We ran r2SCAN meta-GGA on Ba2AlF7 (space group C2/c) and found that its formation energy is -4.0 eV per atom.

We ran r2SCAN+U on Sr4MnFe3O12 (space group Im-3m) and found that its magnetisation is 0.77 T and its spin polarisation at Fermi level is 35 %.

When RbK2NaH4 (space group Cmcm) is calculated with r2SCAN shifted to the HSE06 gap, the refractive index at 589 nm (along a) is 1.62, the refractive index at 589 nm (along b) is 1.63 and the refractive index at 589 nm (along c) is 1.63.

We ran r2SCAN+rVV10 on Ba3GaAs3 (space group Cmce) and found that its electron mass (along c) is 0.46 m_e, its electron mass (along a) is 0.67 m_e and its electron mass (along b) is 0.97 m_e.

We ran r2SCAN meta-GGA on ScMgRuPd (space group P4mm) and found that its absorption of a small sphere in water (400 to 700 nm) is 19 μm²/μm³ and its absorption of a small sphere in water (700 to 1350 nm) is 5.0 μm²/μm³.

When Li2CeAlH8 (space group P-1) is calculated with r2SCAN meta-GGA, the electron effective mass is 21.00 electron masses.

When Na3Yb2CrO6 (space group C2/m) is calculated with HSE06 hybrid DFT, the calculated least direct gap is 4.49 eV.

When K2SiO2(NH2)2 (space group P21/c) is calculated with HSE06 hybrid DFT, the calculated least direct gap is 5.67 eV and the calculated band gap with spin-orbit coupling is 5.67 eV.